First-principles data

* Sr2AlSiP [P21/m, no. 11]: HSE calculated energy band gap 0.73 eV